Calculated properties

r2SCAN predicts that the (2 0 1) face of 9M-barium iridium trioxide has a surface formation energy of 0.90 J/m2.